Compound; Space group; System; Functional; Remark; E_form [eV/atom]
CdSrSCl2; P2/m; -; rev-vdW-DF2; -; -1.76
Ag2LiPCl6; R3; -; PET-MAD-S 1.6 (machine-learned potential); -; -0.94
Zr2In2Se3S3; Pm; -; MACE-MPA-0 (machine-learned potential); -; -0.91
NbFe2B4; Immm; -; BEEF-vdW; doubtful: it includes the strain energy of another functional's geometry; -0.50
NbTaSr4Li6N8; C2; -; PET-MAD-S 1.6 (machine-learned potential); -; -1.08
IrNa2Br5; P4/mmm; -; LDA; -; -1.07
NbW2ZrC4; C2/m; -; BLYP; -; -0.42
AgSc2CSn; P4/mmm; -; HSE06; doubtful: it includes the strain energy of another functional's geometry; -0.38
TiZrN2; P3m1; -; WC; doubtful: it includes the strain energy of another functional's geometry; -1.87
Al2Ga4PSb5; P3m1; -; LDA; doubtful: it includes the strain energy of another functional's geometry; -0.15
AuMgB4; P6/mmm; -; HSE06; -; 0.28
SnTiFe4O8; I-4m2; -; PBE+U; -; -2.06
Sc4Ac2O8IBr; I4/mmm; -; PBEsol; -; -3.10
ZnSiSbP; I212121; -; HSE06; -; -0.13
In2GeCl6; P-3m1; -; r2SCAN+rVV10; -; -1.03
Al2LaSi2; P-3m1; -; PBEsol; -; -0.42
TaW5Re; Fmm2; -; PBEsol; -; 0.01
SnCdAg2STe3; Cc; -; HSE06; -; -0.34
CoLiC2O6; R-3; -; WC; doubtful: it includes the strain energy of another functional's geometry; -1.47
Sn4Au3CuEu2; C222; -; PBEsol; -; -0.50
CuBiBaS3; Cmcm; -; PBEsol; -; -0.99
Cu3FeHf4; P4/mmm; -; PBEsol; -; -0.16
Au2KAs; Cmcm; -; PBEsol; -; -0.22
Ta3BC3; Imm2; -; r2SCAN+SOC; doubtful: it includes the strain energy of another functional's geometry; -0.20
Al2MgSe4; Ima2; C2 ordered phase; BEEF-vdW; -; -0.96
AlSn2MgCa; I-4m2; -; r2SCAN; -; -0.29
HgCdMg4S6; P1; -; PBEsol; -; -1.07
ZnPbMgSe3; P3m1; -; PBEsol; -; -0.70
Hg3Sn3Se2Te4; C2/m; C2/m chemical order, 50% hetero-pairs; PBEsol; -; -0.21
Co5MoTaW; Cm; -; r2SCAN; -; 0.16
PbGa2CdAs4; I-42m; -; PBEsol; -; -0.10
RbLiPbF6; P312; -; PET-MAD-S 1.6 (machine-learned potential); -; -2.64